Calculations on Sr2IrSiC6 (P-6m2, hexagonal) with r2SCAN yield an energy of formation of -0.33 eV/atom. With LDA, we obtain for Ta4NiC (P4/mcc) a volume of 13.6 Å³/atom. With r2SCAN, we obtain for CsLiWO4 (cesium lithium tungstate) (P6_3, hexagonal) (remark: without LO-TO splitting) a top optical phonon of 974 cm-1. With r2SCAN, we obtain for Cu3NbSe2S2 (Cmm2, orthorhombic) a mean electron mass of 1.20 m_e. With r2SCAN, from the optical spectrum, we obtain for NaHg (Cmcm, orthorhombic) a plasma energy of the free electrons of 5.09 eV. Calculations on Rb2O (rubidium monoxide) (P-3m1, trigonal) with HSE06 with spin-orbit coupling yield a calculated band gap of 1.54 eV. Calculations on MgAl3Te4I (P3m1) with r2SCAN+rVV10 yield a net moment of 0.00 μB/atom. With r2SCAN+rVV10, we obtain for Cs2NiP (P-6m2) a net moment of 0.00 μB/atom. With r2SCAN+rVV10, we obtain for In7Ta4F24 (P-1, triclinic) (wavelength: 633, thickness: 10) a least plasma energy over polarisations of 0.00 eV, a ratio of the second-greatest to the greatest of the three principal plasma energies of 0.70, a width of the clear window above the lowest plasmon of 0.91 eV, a reflectance at 633 nm of 31 %, a plasmonic quality −ε1/ε2 at 633 nm of 0.00 and a lightness L* of 64. Calculations on Li3AsI (P63/mmc) with r2SCAN+rVV10, for the best-conducting or the mean polarisation yield a photon energy at which transitions between bands give an ε2 of 1 for the best-conducting or the mean polarisation of 1.06 eV and an energy of the lowest plasmon for the best-conducting or the mean polarisation of 2.23 eV. With G0W0@r2SCAN, we obtain for NaLuTi2O6 (Pmn21) a least direct gap by G0W0 from r2SCAN of 4.45 eV and an excess of the least direct gap over the band gap by G0W0 from r2SCAN of 0.06 eV. Calculations on ZnTe (F-43m) with G0W0@r2SCAN yield a least direct gap by G0W0 from r2SCAN of 2.55 eV and an excess of the least direct gap over the band gap by G0W0 from r2SCAN of 0.00 eV. As measured, it has a band gap of 2.2 eV (cubic, 298 K).